[r²SCAN+rVV10] RbLaS4 [P4/nbm]: volume = 26.0 Å³ per atom